Computed values

| formula | symmetry | system | method | remark | result |
|---|---|---|---|---|---|
| Co₃Fe₂Ni₅ | No. 123 | - | MEAM (force field) | - | elastic constant C11 116.4 GPa; elastic constant C12 237.9 GPa; elastic constant C13 166.4 GPa; elastic constant C33 252.5 GPa; elastic constant C44 105.2 GPa |
| RuWMo₂ | No. 225 | - | SevenNet-0 (machine-learned potential) | - | elastic constant C11 304.4 GPa; elastic constant C12 271.3 GPa; elastic constant C44 -10.23 GPa |
| InPb | Pm-3m | - | MACE-MPA-0 (machine-learned potential) | - | elastic constant C11 34.07 GPa; elastic constant C12 36.71 GPa; elastic constant C44 10.26 GPa |
| ZnSnO2 | P4mm | - | PBE+D3(BJ) | doubtful: the cell is unstable against strain in DFT | elastic constant C11 90.55 GPa; elastic constant C12 83.88 GPa; elastic constant C13 9.70 GPa; elastic constant C33 20.60 GPa; elastic constant C44 -5.15 GPa |
| B2 CoFe | Pm-3m | - | CHGNet 0.3.0 (machine-learned potential) | - | elastic constant C11 135.3 GPa; elastic constant C12 161.4 GPa; elastic constant C44 110.0 GPa |
| Hg₂Sn | No. 225 | - | PET-OMat-S (machine-learned potential) | - | elastic constant C11 42.75 GPa; elastic constant C12 34.39 GPa; elastic constant C44 0.24 GPa |
| Na₃Fe₃NiO₈ | No. 166 | - | CHGNet 0.3.0 (machine-learned potential) | - | elastic constant C11 55.49 GPa; elastic constant C12 135.8 GPa; elastic constant C13 26.28 GPa; elastic constant C33 92.12 GPa; elastic constant C44 18.53 GPa |
| NiAgCuAl | F-43m | - | EAM (force field) | - | elastic constant C11 94.14 GPa; elastic constant C12 112.7 GPa; elastic constant C44 54.40 GPa |
| copper (Cu) | No. 139 | - | GFN1-xTB (tight binding) | doubtful: the cell is unstable against strain in DFT | elastic constant C11 64.44 GPa; elastic constant C12 78.46 GPa; elastic constant C13 68.22 GPa; elastic constant C33 90.88 GPa; elastic constant C44 29.42 GPa |
| Li₄Pd₂AgAl | No. 166 | - | MACE-MPA-0 (machine-learned potential) | - | elastic constant C11 101.2 GPa; elastic constant C12 52.56 GPa; elastic constant C13 26.35 GPa; elastic constant C33 111.6 GPa; elastic constant C44 11.68 GPa |
| MnCuPtGa | F-43m | - | PET-OMat-S (machine-learned potential) | - | elastic constant C11 132.4 GPa; elastic constant C12 149.4 GPa; elastic constant C44 74.29 GPa |
| BaCd2PAs | P4mm | - | PET-MAD-S 1.6 (machine-learned potential) | - | elastic constant C11 78.37 GPa; elastic constant C12 14.83 GPa; elastic constant C13 27.04 GPa; elastic constant C33 58.39 GPa; elastic constant C44 -2.97 GPa |
| lanthanum lutetium oxide (LaLuO₃) | No. 156 | - | MACE-MPA-0+D3(BJ) (machine-learned potential) | - | elastic constant C11 190.4 GPa; elastic constant C12 158.8 GPa; elastic constant C13 91.82 GPa; elastic constant C33 173.7 GPa; elastic constant C44 65.33 GPa |
| Ni₂TeO | No. 123 | - | CHGNet 0.3.0 (machine-learned potential) | not the ground state | elastic constant C11 195.8 GPa; elastic constant C12 164.6 GPa; elastic constant C13 42.72 GPa; elastic constant C33 312.5 GPa; elastic constant C44 -19.81 GPa |
| Li₂PtZn | No. 123 | - | SevenNet-l3i5 (machine-learned potential) | - | elastic constant C11 32.71 GPa; elastic constant C12 62.48 GPa; elastic constant C13 57.52 GPa; elastic constant C33 194.6 GPa; elastic constant C44 32.26 GPa |
| LuYSn₆ | No. 123 | - | SevenNet-0 (machine-learned potential) | - | elastic constant C11 58.90 GPa; elastic constant C12 60.70 GPa; elastic constant C13 56.03 GPa; elastic constant C33 60.94 GPa; elastic constant C44 10.20 GPa |
| carbon (C) | No. 166 | started as R-3m (form 1) | DFT-LDA | doubtful: the cell is unstable against strain in DFT | elastic constant C11 1069 GPa; elastic constant C12 191.3 GPa; elastic constant C13 -4.97 GPa; elastic constant C33 30.63 GPa; elastic constant C44 -10.31 GPa |
| GaSn₂ | No. 225 | - | DFT (PBEsol) | - | elastic constant C11 57.12 GPa; elastic constant C12 46.28 GPa; elastic constant C44 -5.46 GPa |
| BaSn2PAs | P4mm | - | PET-MAD-S 1.6 (machine-learned potential) | - | elastic constant C11 50.79 GPa; elastic constant C12 34.15 GPa; elastic constant C13 20.46 GPa; elastic constant C33 49.35 GPa; elastic constant C44 -6.34 GPa |
| HfZrGeSnO₈ | No. 82 | - | SevenNet-0 (machine-learned potential) | - | elastic constant C11 234.3 GPa; elastic constant C12 285.5 GPa; elastic constant C13 123.4 GPa; elastic constant C33 292.0 GPa; elastic constant C44 21.36 GPa |
| NbSiC₂ | No. 156 | - | MACE-MPA-0 (machine-learned potential) | - | elastic constant C11 240.7 GPa; elastic constant C12 108.0 GPa; elastic constant C13 98.29 GPa; elastic constant C33 265.4 GPa; elastic constant C44 -8.10 GPa |
| BaSiN2 | P3m1 | - | MACE-MPA-0+D3(BJ) (machine-learned potential) | - | elastic constant C11 76.75 GPa; elastic constant C12 72.93 GPa; elastic constant C13 28.94 GPa; elastic constant C33 207.8 GPa; elastic constant C44 -19.14 GPa |
| Co₄InP | No. 187 | - | SevenNet-0 (machine-learned potential) | - | elastic constant C11 169.3 GPa; elastic constant C12 290.7 GPa; elastic constant C13 120.0 GPa; elastic constant C33 321.7 GPa; elastic constant C44 1.84 GPa |
| Mg2PI | R3m | - | SevenNet-l3i5+D3(BJ) (machine-learned potential) | - | elastic constant C11 63.65 GPa; elastic constant C12 38.37 GPa; elastic constant C13 17.94 GPa; elastic constant C33 59.25 GPa; elastic constant C44 -0.80 GPa |